Relaxed structures from a DFT study of Mn on Ga's site at the coherent twin boundary on (111) in GaP (F-43m); a rotation twin

They can include metastable forms, forms that only their symmetry keeps from distorting, and reference structures, such as a clean host or a free molecule. Many lattices were held, and may come from another functional. Learned potentials proposed many of the starting structures, and made any amorphous part.

A periodic cell with the fault and a point defect at one site (143 Ga, 1 Mn and 144 P atoms, charge -1, net moment 5 μB), relaxed in r2SCAN:
288
Lattice="11.5961 -6.695 0 0 13.3901 0 0 0 37.8991" pbc="T T T"
Ga 3.863 -0.02 0.007
Ga 1.914 3.357 0.007
Ga 5.813 3.357 0.006
P 3.864 -0.03 2.343
P 1.906 3.36 2.343
P 5.821 3.36 2.343
P 9.649 -3.343 2.353
P 0.008 0.004 2.358
P 7.72 0.004 2.357
P 11.584 0.008 2.354
P 9.676 3.351 2.354
P 3.864 6.682 2.357
P 7.741 6.702 2.354
P 1.93 10.026 2.353
P 5.8 10.027 2.354
Ga 1.953 -1.125 3.124
Ga 5.776 -1.125 3.124
Ga 9.652 -1.111 3.133
Mn 3.864 2.23 3.145
Ga 0.002 2.252 3.125
Ga 7.725 2.253 3.124
Ga 1.915 5.563 3.125
Ga 5.814 5.563 3.124
Ga 9.672 5.583 3.134
Ga -0.001 8.926 3.136
Ga 3.865 8.913 3.133
Ga 7.73 8.925 3.136
P 1.935 -1.112 5.503
P 5.797 -1.112 5.503
P 9.663 -1.118 5.506
P 0.007 2.228 5.504
P 3.865 2.229 5.546
P 7.725 2.227 5.503
P 1.938 5.572 5.503
P 5.794 5.572 5.503
P 9.664 5.577 5.507
P 0.001 8.924 5.508
P 3.866 8.924 5.506
P 7.732 8.924 5.508
Ga 9.671 -5.578 6.287
Ga 3.866 -2.23 6.285
Ga 7.725 -2.23 6.286
Ga 1.951 1.124 6.305
Ga 5.78 1.124 6.304
Ga 9.657 1.117 6.286
Ga 3.866 4.44 6.304
Ga 0.004 4.459 6.285
Ga 7.727 4.459 6.285
Ga 1.934 7.801 6.286
Ga 5.799 7.8 6.286
Ga 0.007 11.16 6.286
P 3.867 -2.233 8.66
P 7.734 -2.235 8.661
P 1.925 1.107 8.678
P 5.809 1.107 8.677
P 9.665 1.111 8.661
P 0.003 4.459 8.661
P 3.867 4.471 8.678
P 7.731 4.459 8.661
P 1.936 7.809 8.661
P 5.798 7.808 8.661
P 9.664 7.806 8.662
P 0 11.156 8.662
Ga 9.666 -3.352 9.449
Ga 5.8 -3.349 9.448
Ga 9.664 3.343 9.449
Ga 0.004 6.692 9.448
Ga 7.731 6.691 9.449
Ga 1.934 10.041 9.449
Ga 3.867 0 9.453
Ga 7.737 -0.006 9.46
Ga 1.937 3.343 9.454
Ga 5.798 3.343 9.453
Ga 3.867 6.697 9.46
Ga 11.594 6.69 9.462
P 9.666 -3.351 11.836
P 5.801 -3.349 11.835
P 3.868 -0.003 11.839
P 7.737 -0.005 11.843
P 1.934 3.345 11.84
P 5.801 3.345 11.84
P 9.665 3.344 11.836
P 0.003 6.692 11.835
P 3.868 6.696 11.844
P 7.732 6.692 11.836
P 11.595 6.691 11.845
P 1.934 10.041 11.835
Ga 7.734 -2.236 12.625
Ga 1.934 1.113 12.624
Ga 5.801 1.112 12.624
Ga 9.668 1.113 12.625
Ga 0.002 4.461 12.624
Ga 3.867 4.462 12.624
Ga 7.733 4.461 12.624
Ga 1.934 7.81 12.625
Ga 5.801 7.81 12.625
Ga 9.663 7.808 12.626
Ga 0.001 11.153 12.625
Ga 3.868 11.156 12.623
P 9.665 -5.58 14.995
P 3.868 -2.234 14.994
P 7.733 -2.234 14.995
P 1.935 1.114 14.994
P 5.801 1.114 14.994
P 9.667 1.115 14.995
P 0.002 4.462 14.994
P 3.868 4.462 14.994
P 7.733 4.462 14.994
P 1.934 7.81 14.995
P 5.801 7.81 14.995
P 0.002 11.156 14.995
Ga 7.733 -4.465 15.782
Ga 1.935 -1.118 15.78
Ga 5.8 -1.117 15.779
Ga 9.665 -1.117 15.78
Ga 0.002 2.231 15.78
Ga 3.867 2.23 15.78
Ga 7.733 2.23 15.78
Ga 1.935 5.578 15.78
Ga 5.8 5.578 15.78
Ga 9.666 5.578 15.78
Ga 0.002 8.925 15.783
Ga 3.867 8.925 15.78
P 1.935 -1.116 18.149
P 5.8 -1.116 18.149
P 9.665 -1.116 18.15
P 0.002 2.232 18.149
P 3.867 2.232 18.149
P 7.733 2.232 18.149
P 1.935 5.579 18.149
P 5.801 5.579 18.149
P 9.666 5.579 18.15
P 3.867 8.926 18.149
P 7.733 -4.463 18.151
P 0.002 8.927 18.151
Ga 5.8 -3.347 18.938
Ga 9.666 -3.347 18.938
Ga 0.002 0 18.938
Ga 3.868 0 18.937
Ga 7.733 0 18.937
Ga 1.935 3.348 18.937
Ga 5.8 3.348 18.938
Ga 9.666 3.348 18.938
Ga 0.002 6.695 18.938
Ga 3.868 6.695 18.937
Ga 7.733 6.695 18.938
Ga 1.935 10.043 18.938
P 5.798 -3.346 21.306
P 9.663 -3.346 21.305
P 0 0.001 21.305
P 3.865 0.001 21.305
P 7.731 0.001 21.305
P 1.933 3.349 21.305
P 5.798 3.349 21.305
P 9.663 3.349 21.306
P 0 6.696 21.306
P 3.865 6.696 21.305
P 7.731 6.696 21.305
P 1.933 10.044 21.305
Ga 9.663 -5.578 22.095
Ga 3.865 -2.231 22.095
Ga 7.731 -2.23 22.095
Ga 1.933 1.117 22.095
Ga 5.798 1.117 22.095
Ga 9.663 1.117 22.095
Ga 0 4.464 22.095
Ga 3.865 4.464 22.095
Ga 7.731 4.465 22.095
Ga 1.933 7.812 22.095
Ga 5.798 7.812 22.095
Ga 0 11.159 22.095
P 9.662 -5.578 24.461
P 3.864 -2.23 24.46
P 7.729 -2.23 24.461
P 11.594 -2.23 24.46
P 1.931 1.118 24.461
P 5.797 1.118 24.461
P 9.662 1.117 24.461
P 3.864 4.465 24.46
P 7.73 4.465 24.46
P 11.595 4.465 24.461
P 1.931 7.813 24.461
P 5.797 7.813 24.461
Ga 7.729 -4.462 25.252
Ga 11.595 -4.461 25.252
Ga 1.932 -1.114 25.252
Ga 5.796 -1.114 25.251
Ga 9.662 -1.114 25.252
Ga 3.864 2.233 25.252
Ga 7.729 2.233 25.252
Ga 11.594 2.234 25.252
Ga 1.931 5.58 25.251
Ga 5.797 5.581 25.252
Ga 9.662 5.581 25.252
Ga 3.863 8.928 25.252
P 7.729 -4.461 27.614
P 11.595 -4.46 27.614
P 1.932 -1.113 27.614
P 5.796 -1.114 27.614
P 9.662 -1.113 27.615
P 3.864 2.234 27.614
P 7.729 2.235 27.614
P 11.595 2.234 27.614
P 1.931 5.581 27.614
P 5.797 5.581 27.614
P 9.662 5.582 27.615
P 3.864 8.929 27.615
Ga 5.796 -3.345 28.414
Ga 9.661 -3.345 28.413
Ga -0.001 0.003 28.411
Ga 3.864 0.003 28.413
Ga 7.728 0.003 28.411
Ga 11.594 0.003 28.414
Ga 5.796 3.35 28.414
Ga 9.662 3.35 28.413
Ga 1.931 3.35 28.413
Ga 3.864 6.696 28.411
Ga 7.729 6.698 28.413
Ga 1.931 10.045 28.413
P 5.796 -3.345 30.787
P 9.662 -3.345 30.787
P 0 0.003 30.784
P 3.864 0.003 30.787
P 7.727 0.003 30.783
P 11.594 0.002 30.787
P 1.931 3.35 30.787
P 5.796 3.349 30.787
P 9.662 3.35 30.787
P 3.864 6.695 30.783
P 7.729 6.697 30.787
P 1.931 10.045 30.787
Ga 7.729 -4.461 31.584
Ga 1.931 -1.113 31.584
Ga 5.796 -1.113 31.584
Ga 9.659 -1.112 31.58
Ga -0.001 2.234 31.584
Ga 3.863 2.234 31.587
Ga 7.729 2.234 31.584
Ga 11.595 2.234 31.584
Ga 1.932 5.581 31.584
Ga 5.796 5.581 31.584
Ga 9.665 5.583 31.58
Ga 3.864 8.925 31.579
P 7.729 -4.462 33.944
P 1.932 -1.113 33.942
P 5.795 -1.113 33.942
P 9.656 -1.111 33.937
P 0 2.234 33.942
P 3.864 2.233 33.946
P 7.727 2.234 33.942
P 11.594 2.233 33.944
P 1.931 5.579 33.942
P 5.796 5.579 33.942
P 9.667 5.584 33.937
P 3.864 8.922 33.937
Ga 9.664 -5.576 34.737
Ga 7.726 -2.229 34.737
Ga 11.587 -2.226 34.729
Ga 1.932 1.118 34.747
Ga 5.795 1.117 34.747
Ga 9.659 1.12 34.738
Ga 3.863 4.464 34.747
Ga 7.736 4.469 34.729
Ga 1.931 7.81 34.737
Ga 5.797 7.809 34.738
Ga 0.001 11.161 34.737
Ga 3.863 11.152 34.729
P 9.666 -5.576 37.098
P 7.724 -2.229 37.098
P 11.585 -2.226 37.083
P 1.937 1.12 37.104
P 5.79 1.119 37.104
P 9.658 1.12 37.098
P 3.863 4.456 37.104
P 7.738 4.469 37.083
P 1.931 7.806 37.098
P 5.797 7.805 37.098
P 3.864 11.147 37.083
P 0.003 11.161 37.098
Ga 9.659 -3.342 37.889
Ga 0.006 0.005 37.894
Ga 7.721 0.005 37.894
Ga 11.589 0 37.889
Ga 9.664 3.354 37.889
Ga 3.864 6.685 37.894
Ga 7.735 6.694 37.889
Ga 1.934 10.038 37.889
Ga 5.793 10.037 37.889

A periodic cell with the fault and a point defect at one site (143 Ga, 1 Mn and 144 P atoms, charge -1, net moment 5 μB), relaxed in r2SCAN:
288
Lattice="11.5961 -6.695 0 0 13.3901 0 0 0 37.8991" pbc="T T T"
Ga 0.001 0.001 -0.003
P 5.793 -3.344 2.349
P 5.805 3.352 2.349
P 0.001 6.689 2.349
P 9.665 -3.349 2.354
P 0.001 0.001 2.358
P 3.865 0.001 2.354
P 7.732 0.001 2.356
P 1.933 3.346 2.354
P 9.666 3.35 2.354
P 3.866 6.696 2.356
P 7.734 6.697 2.354
P 1.932 10.044 2.354
Ga 7.725 -4.459 3.142
Ga 5.797 -1.113 3.15
Ga 9.664 -1.119 3.15
Ga 3.873 2.236 3.142
Ga 7.735 2.234 3.15
Ga 1.934 5.577 3.15
Ga 5.802 5.582 3.15
Ga 0.001 8.92 3.142
Ga 3.863 8.929 3.15
Ga 1.933 -1.115 3.159
Ga 0.001 2.232 3.16
Ga 9.665 5.581 3.159
P 7.722 -4.458 5.495
P 1.927 -1.112 5.516
P 5.795 -1.113 5.511
P 9.665 -1.121 5.511
P 0.001 2.226 5.517
P 3.876 2.237 5.496
P 7.736 2.234 5.51
P 1.934 5.575 5.51
P 5.804 5.582 5.51
P 9.67 5.583 5.516
P 0.001 8.917 5.496
P 3.862 8.929 5.511
Ga 9.648 -5.569 6.317
Ga 3.858 -2.226 6.307
Ga 7.727 -2.232 6.3
Ga 1.95 1.126 6.318
Ga 5.802 1.121 6.3
Ga 9.667 1.112 6.3
Ga 0.001 4.455 6.307
Ga 3.872 4.463 6.301
Ga 7.74 4.468 6.307
Ga 1.931 7.807 6.3
Ga 5.797 7.816 6.301
Ga 0.001 11.14 6.318
P 9.639 -5.564 8.653
P 3.855 -2.225 8.669
P 7.719 -2.221 8.663
P 1.954 1.128 8.653
P 5.812 1.121 8.663
P 9.661 1.101 8.663
P 0.001 4.451 8.67
P 3.878 4.473 8.663
P 7.742 4.47 8.67
P 1.935 7.796 8.663
P 5.783 7.816 8.663
P 0 11.133 8.653
Ga 9.644 -3.362 9.439
Ga 5.788 -3.341 9.447
Ga 3.861 0.025 9.439
Ga 1.953 3.331 9.439
Ga 9.687 3.339 9.439
Ga 5.809 3.354 9.448
Ga 0 6.683 9.448
Ga 7.734 6.72 9.439
Ga 1.91 10.034 9.439
Ga 7.731 0.001 9.452
Ga 3.865 6.695 9.452
Mn 11.59 6.695 9.476
P 9.661 -3.356 11.829
P 5.796 -3.347 11.832
P 3.858 0.005 11.83
P 7.73 -0.001 11.835
P 1.934 3.34 11.829
P 5.799 3.347 11.833
P 9.671 3.35 11.83
P 0 6.693 11.832
P 3.865 6.695 11.835
P 7.737 6.7 11.829
P 1.924 10.045 11.83
P -0.001 0 11.879
Ga 9.679 -5.588 12.637
Ga 3.859 -2.229 12.609
Ga 7.735 -2.236 12.616
Ga 1.916 1.107 12.637
Ga 5.791 1.113 12.615
Ga 9.664 1.122 12.615
Ga -0.001 4.456 12.609
Ga 3.86 4.459 12.615
Ga 7.736 4.466 12.609
Ga 1.931 7.817 12.615
Ga 5.804 7.808 12.615
Ga -0.001 11.177 12.637
P 9.653 -5.574 15.009
P 3.862 -2.231 14.985
P 7.728 -2.233 14.99
P 1.941 1.122 15.009
P 5.798 1.118 14.99
P 9.664 1.114 14.989
P -0.001 4.461 14.985
P 3.866 4.463 14.99
P 7.732 4.464 14.985
P 1.93 7.809 14.989
P 5.797 7.812 14.989
P -0.001 11.147 15.009
Ga 7.725 -4.461 15.785
Ga 1.93 -1.115 15.777
Ga 5.795 -1.115 15.771
Ga 9.662 -1.119 15.771
Ga -0.001 2.23 15.777
Ga 3.869 2.234 15.784
Ga 7.732 2.233 15.77
Ga 11.595 2.227 15.784
Ga 1.931 5.576 15.77
Ga 5.799 5.58 15.77
Ga 9.663 5.58 15.777
Ga 3.862 8.927 15.77
P 5.796 -1.115 18.145
P 9.663 -1.118 18.146
P 7.731 2.232 18.145
P 1.932 5.578 18.145
P 5.798 5.579 18.145
P 3.864 8.926 18.145
P 7.725 -4.461 18.156
P 1.933 -1.117 18.15
P -0.001 2.232 18.151
P 3.869 2.234 18.156
P 9.661 5.578 18.151
P -0.001 8.921 18.156
Ga 5.793 -3.345 18.936
Ga 9.662 -3.348 18.934
Ga 3.865 0 18.934
Ga 7.73 -0.001 18.929
Ga 11.595 -0.004 18.936
Ga 1.932 3.347 18.934
Ga 5.801 3.349 18.936
Ga 9.662 3.346 18.934
Ga 3.864 6.694 18.93
Ga 7.729 6.695 18.934
Ga 1.932 10.041 18.934
Ga -0.001 13.389 18.933
P 5.795 -3.347 21.307
P 9.662 -3.348 21.306
P -0.001 0 21.305
P 3.865 0 21.305
P 7.73 -0.001 21.302
P 1.932 3.347 21.305
P 5.799 3.348 21.307
P 9.663 3.346 21.305
P -0.001 6.693 21.307
P 3.865 6.694 21.302
P 7.729 6.695 21.306
P 1.932 10.041 21.305
Ga 9.662 -5.58 22.091
Ga 3.863 -2.231 22.093
Ga 7.729 -2.232 22.091
Ga 1.932 1.116 22.091
Ga 5.798 1.115 22.091
Ga 9.662 1.115 22.091
Ga -0.001 4.462 22.093
Ga 3.865 4.463 22.09
Ga 7.731 4.463 22.093
Ga 1.932 7.81 22.091
Ga 5.796 7.81 22.091
Ga -0.001 11.158 22.091
P 9.663 -5.58 24.461
P 3.864 -2.232 24.462
P 7.73 -2.232 24.46
P 1.932 1.115 24.461
P 5.798 1.115 24.461
P 9.663 1.115 24.461
P -0.001 4.462 24.462
P 3.865 4.463 24.46
P 7.73 4.463 24.462
P 1.932 7.81 24.461
P 5.797 7.81 24.46
P -0.001 11.158 24.461
Ga 7.73 -4.464 25.248
Ga 1.932 -1.116 25.249
Ga 5.797 -1.116 25.249
Ga 9.662 -1.117 25.249
Ga -0.001 2.231 25.249
Ga 3.865 2.231 25.248
Ga 7.73 2.231 25.249
Ga 1.932 5.578 25.249
Ga 5.797 5.579 25.249
Ga 9.662 5.579 25.249
Ga -0.001 8.927 25.248
Ga 3.864 8.926 25.249
P 7.73 -4.463 27.615
P 1.932 -1.116 27.616
P 5.798 -1.116 27.615
P 9.663 -1.116 27.616
P 0 2.231 27.615
P 3.865 2.232 27.615
P 7.73 2.232 27.616
P 1.932 5.579 27.615
P 5.798 5.579 27.615
P 9.663 5.579 27.615
P 0 8.927 27.615
P 3.865 8.926 27.615
Ga 5.797 -3.348 28.411
Ga 9.663 -3.348 28.41
Ga -0.001 0 28.41
Ga 3.865 0 28.41
Ga 7.731 0 28.409
Ga 1.933 3.347 28.41
Ga 5.797 3.347 28.41
Ga 9.663 3.347 28.41
Ga -0.001 6.695 28.41
Ga 3.865 6.695 28.41
Ga 7.731 6.695 28.409
Ga 1.933 10.043 28.41
P 5.798 -3.347 30.788
P 9.663 -3.347 30.788
P 0 0 30.787
P 3.865 0 30.788
P 7.731 0.001 30.787
P 1.932 3.348 30.787
P 5.798 3.348 30.788
P 9.663 3.348 30.788
P 0 6.695 30.788
P 3.865 6.695 30.787
P 7.731 6.695 30.787
P 1.932 10.043 30.788
Ga 7.731 -4.463 31.581
Ga 1.933 -1.115 31.581
Ga 5.798 -1.115 31.581
Ga 9.663 -1.116 31.581
Ga 0 2.232 31.58
Ga 3.865 2.232 31.581
Ga 7.731 2.232 31.581
Ga 1.933 5.58 31.581
Ga 5.798 5.58 31.581
Ga 9.663 5.58 31.581
Ga 0 8.927 31.581
Ga 3.865 8.927 31.581
P 7.73 -4.462 33.944
P 1.932 -1.114 33.943
P 5.798 -1.115 33.943
P 9.663 -1.115 33.943
P 0 2.232 33.942
P 3.865 2.232 33.944
P 7.73 2.233 33.943
P 1.932 5.58 33.943
P 5.798 5.58 33.943
P 9.664 5.58 33.943
P 0 8.928 33.944
P 3.865 8.928 33.943
Ga 9.663 -5.578 34.736
Ga 3.865 -2.23 34.734
Ga 7.731 -2.23 34.736
Ga 1.932 1.117 34.737
Ga 5.798 1.116 34.737
Ga 9.663 1.117 34.736
Ga 0 4.463 34.734
Ga 3.865 4.464 34.736
Ga 7.732 4.465 34.735
Ga 1.933 7.812 34.736
Ga 5.798 7.811 34.736
Ga 0 11.159 34.736
P 9.665 -5.578 37.098
P 3.865 -2.229 37.095
P 7.732 -2.23 37.099
P 1.933 1.117 37.099
P 5.8 1.117 37.099
P 9.665 1.117 37.098
P 0.002 4.462 37.095
P 3.867 4.465 37.098
P 7.735 4.466 37.096
P 1.934 7.812 37.099
P 5.8 7.812 37.098
P 0.002 11.16 37.098
Ga 5.796 -3.345 37.889
Ga 9.666 -3.346 37.893
Ga 3.866 0.001 37.894
Ga 7.733 0.001 37.894
Ga 1.934 3.349 37.894
Ga 9.666 3.349 37.893
Ga 5.802 3.351 37.89
Ga 0.001 6.693 37.89
Ga 3.867 6.697 37.894
Ga 7.733 6.696 37.893
Ga 1.934 10.044 37.893

A periodic cell with the fault and a point defect at one site (143 Ga, 1 Mn and 144 P atoms, charge -1, net moment 5 μB), relaxed in r2SCAN:
288
Lattice="11.5961 -6.695 0 0 13.3901 0 0 0 37.8991" pbc="T T T"
P 5.799 -3.347 2.354
P 9.666 -3.348 2.355
P 0.002 0 2.356
P 3.866 0 2.356
P 7.731 0.001 2.354
P 1.934 3.347 2.356
P 5.799 3.347 2.355
P 9.666 3.348 2.354
P 0.001 6.694 2.354
P 3.867 6.694 2.354
P 7.733 6.696 2.354
P 1.934 10.043 2.355
Ga 7.731 -4.462 3.147
Ga 5.799 -1.115 3.15
Ga 9.663 -1.116 3.147
Ga 7.733 2.233 3.147
Ga 1.934 5.579 3.15
Ga 5.801 5.58 3.147
Ga 9.665 5.579 3.15
Ga 0.002 8.926 3.147
Ga 3.866 8.925 3.147
Ga 1.934 -1.115 3.153
Ga 0.002 2.231 3.153
Ga 3.866 2.231 3.153
P 7.73 -4.461 5.507
P 1.933 -1.112 5.513
P 5.798 -1.114 5.51
P 9.662 -1.114 5.507
P 0.003 2.231 5.513
P 3.864 2.231 5.513
P 7.733 2.234 5.507
P 1.933 5.579 5.51
P 5.801 5.581 5.507
P 9.665 5.581 5.51
P 0.001 8.925 5.507
P 3.865 8.925 5.507
Ga 9.662 -5.575 6.303
Ga 7.73 -2.23 6.305
Ga 11.593 -2.231 6.303
Ga 1.934 1.117 6.328
Ga 5.801 1.119 6.303
Ga 9.664 1.117 6.303
Ga 3.869 4.465 6.303
Ga 7.733 4.465 6.305
Ga 1.933 7.81 6.305
Ga 5.799 7.811 6.303
Ga 0.002 11.156 6.303
Ga 3.864 11.156 6.303
P 9.659 -5.576 8.658
P 7.73 -2.23 8.665
P 11.593 -2.228 8.659
P 1.933 1.117 8.682
P 5.801 1.119 8.658
P 9.663 1.117 8.662
P 3.868 4.467 8.659
P 7.73 4.465 8.665
P 11.595 4.461 8.658
P 1.932 7.812 8.665
P 5.797 7.812 8.662
P 3.865 11.156 8.658
Ga 5.796 -3.347 9.463
Ga 9.664 -3.347 9.464
Ga 3.879 -0.007 9.476
Ga 7.73 0.003 9.462
Ga 11.594 0.001 9.463
Ga 5.796 3.348 9.464
Ga 9.664 3.348 9.462
Ga 1.932 3.365 9.477
Ga 3.866 6.696 9.462
Ga 7.73 6.698 9.462
Ga 11.582 6.689 9.476
Ga 1.932 10.046 9.464
P 9.671 -3.353 11.838
P 3.895 -0.018 11.822
P 7.744 -0.004 11.837
P 11.59 0.015 11.837
P 5.786 3.342 11.839
P 9.65 3.337 11.837
P 1.931 3.38 11.824
P 3.867 6.711 11.837
P 7.713 6.691 11.837
P 11.563 6.678 11.823
P 5.807 10.032 11.837
P 1.93 10.055 11.838
Ga 3.88 -2.219 12.609
Ga 7.738 -2.237 12.616
Mn 1.931 1.111 12.623
Ga 5.794 1.094 12.609
Ga 9.661 1.116 12.623
Ga 0.018 4.471 12.609
Ga 3.842 4.472 12.608
Ga 7.719 4.458 12.617
Ga 11.575 4.477 12.609
Ga 1.93 7.823 12.616
Ga 5.796 7.811 12.623
Ga 9.663 7.789 12.609
P 9.667 -5.577 14.986
P 3.857 -2.227 14.986
P 7.728 -2.232 14.988
P 11.594 -2.238 14.986
P 1.929 1.115 15.025
P 5.789 1.118 14.986
P 9.66 1.116 14.993
P 3.861 4.457 14.986
P 7.726 4.463 14.988
P 1.929 7.812 14.988
P 5.795 7.811 14.993
P 0.002 11.163 14.986
Ga 1.929 -1.095 15.787
Ga 5.791 -1.114 15.766
Ga 9.666 -1.121 15.77
Ga 0.015 2.221 15.787
Ga 3.843 2.22 15.787
Ga 7.72 2.228 15.769
Ga 11.593 2.239 15.769
Ga 1.93 5.575 15.766
Ga 5.788 5.575 15.769
Ga 9.663 5.581 15.767
Ga 3.861 8.934 15.77
Ga 7.735 8.923 15.769
P 5.793 -1.116 18.143
P 9.658 -1.117 18.146
P 7.728 2.232 18.146
P 11.594 2.23 18.145
P 1.929 5.577 18.143
P 5.796 5.578 18.145
P 9.661 5.579 18.143
P 3.86 8.925 18.146
P 7.727 8.927 18.145
P 11.583 -4.458 18.161
P 3.871 2.236 18.161
P 1.929 12.263 18.162
Ga 11.594 -6.694 18.932
Ga 9.655 -3.346 18.94
Ga 3.86 0 18.932
Ga 7.726 0 18.928
Ga 11.593 -0.003 18.928
Ga 1.929 3.344 18.931
Ga 5.798 3.349 18.94
Ga 9.661 3.347 18.927
Ga 3.862 6.693 18.928
Ga 7.729 6.695 18.927
Ga 1.929 10.037 18.94
Ga 5.793 10.043 18.928
P 9.657 -3.346 21.311
P 3.864 -0.002 21.306
P 7.728 -0.001 21.302
P 11.594 -0.002 21.302
P 1.93 3.348 21.306
P 5.8 3.349 21.311
P 9.662 3.347 21.302
P 3.863 6.693 21.302
P 7.729 6.694 21.302
P 11.593 6.693 21.306
P 1.93 10.037 21.311
P 5.795 10.042 21.303
Ga 7.726 -2.231 22.092
Ga 11.593 -2.233 22.09
Ga 1.931 1.115 22.089
Ga 5.796 1.115 22.09
Ga 9.661 1.115 22.087
Ga 3.863 4.463 22.09
Ga 7.732 4.464 22.092
Ga 11.594 4.462 22.09
Ga 1.931 7.806 22.092
Ga 5.796 7.81 22.087
Ga 9.661 7.81 22.09
Ga 3.863 11.157 22.09
P 7.729 -2.231 24.463
P 1.932 1.115 24.461
P 5.798 1.115 24.462
P 9.663 1.115 24.459
P -0.001 4.463 24.462
P 3.865 4.463 24.462
P 7.732 4.464 24.463
P 1.932 7.808 24.463
P 5.798 7.81 24.459
P 9.662 7.81 24.462
P -0.001 11.157 24.462
P 3.865 11.157 24.462
Ga 7.73 -4.464 25.247
Ga 1.932 -1.117 25.247
Ga 5.797 -1.116 25.249
Ga 9.662 -1.116 25.247
Ga -0.001 2.231 25.247
Ga 3.865 2.231 25.247
Ga 7.731 2.231 25.247
Ga 1.932 5.577 25.249
Ga 5.798 5.579 25.247
Ga 9.663 5.579 25.249
Ga -0.001 8.926 25.247
Ga 3.865 8.925 25.247
P 7.731 -4.463 27.616
P 1.933 -1.116 27.616
P 5.798 -1.116 27.617
P 9.664 -1.116 27.616
P 0.001 2.232 27.615
P 3.866 2.231 27.616
P 7.732 2.232 27.615
P 1.934 5.579 27.617
P 5.799 5.579 27.615
P 9.664 5.579 27.617
P 0.001 8.926 27.616
P 3.866 8.926 27.616
Ga 5.799 -3.347 28.409
Ga 9.664 -3.347 28.408
Ga 0.001 0 28.409
Ga 3.866 0 28.409
Ga 7.732 0 28.409
Ga 1.934 3.347 28.409
Ga 5.799 3.347 28.409
Ga 9.664 3.347 28.409
Ga 0.001 6.695 28.409
Ga 3.866 6.695 28.409
Ga 7.732 6.695 28.409
Ga 1.934 10.042 28.408
P 5.8 -3.347 30.789
P 9.665 -3.347 30.788
P 0.001 0 30.789
P 3.867 0 30.789
P 7.732 0.001 30.788
P 1.934 3.348 30.788
P 5.799 3.348 30.788
P 9.665 3.348 30.789
P 0.001 6.696 30.789
P 3.867 6.696 30.788
P 7.732 6.696 30.788
P 1.934 10.043 30.788
Ga 7.733 -4.463 31.58
Ga 1.935 -1.115 31.58
Ga 5.8 -1.115 31.58
Ga 9.665 -1.115 31.58
Ga 0.002 2.232 31.58
Ga 3.867 2.232 31.58
Ga 7.733 2.232 31.58
Ga 1.935 5.58 31.58
Ga 5.8 5.58 31.58
Ga 9.665 5.58 31.58
Ga 0.002 8.927 31.58
Ga 3.867 8.927 31.58
P 7.732 -4.463 33.944
P 1.934 -1.116 33.944
P 5.8 -1.116 33.944
P 9.665 -1.116 33.944
P 0.002 2.232 33.944
P 3.867 2.232 33.944
P 7.732 2.232 33.944
P 1.934 5.579 33.944
P 5.8 5.579 33.944
P 9.665 5.579 33.944
P 0.002 8.927 33.944
P 3.867 8.927 33.944
Ga 9.665 -5.579 34.735
Ga 3.867 -2.231 34.735
Ga 7.733 -2.232 34.735
Ga 1.935 1.116 34.735
Ga 5.8 1.116 34.735
Ga 9.665 1.116 34.735
Ga 0.002 4.463 34.735
Ga 3.867 4.464 34.735
Ga 7.733 4.463 34.735
Ga 1.935 7.811 34.735
Ga 5.8 7.811 34.735
Ga 0.002 11.158 34.735
P 9.667 -5.579 37.099
P 3.868 -2.231 37.099
P 7.734 -2.232 37.099
P 1.935 1.116 37.099
P 5.801 1.116 37.099
P 9.666 1.116 37.098
P 0.003 4.463 37.099
P 3.868 4.463 37.099
P 7.733 4.463 37.099
P 1.935 7.811 37.099
P 5.801 7.811 37.098
P 0.003 11.159 37.098
Ga 5.8 -3.347 37.891
Ga 9.667 -3.347 37.892
Ga 0.003 0 37.893
Ga 3.868 0.001 37.893
Ga 7.734 0.001 37.891
Ga 1.936 3.348 37.893
Ga 5.8 3.347 37.892
Ga 9.667 3.349 37.891
Ga 0.003 6.695 37.891
Ga 3.869 6.695 37.891
Ga 7.734 6.696 37.891
Ga 1.936 10.044 37.892
